{"compound": "a-InGaZnO₄ obtained at a quenching rate of 270 K ps⁻¹", "system": "O atom (bonded to 2 In and 1 Zn; 3.44 Å from the defect) at an O vacancy (charge +2; the missing O was bonded to 3 In; nearest metals In at 2.3 Å, In at 2.5 Å, In at 2.7 Å, In at 3.2 Å and Ga at 3.5 Å)", "method": "r2SCAN", "remark": "such values missed their lab check; a learned potential made the glass", "quadrupole coupling C_Q of ¹⁷O [MHz]": 4.81, "field-gradient asymmetry η": 0.16}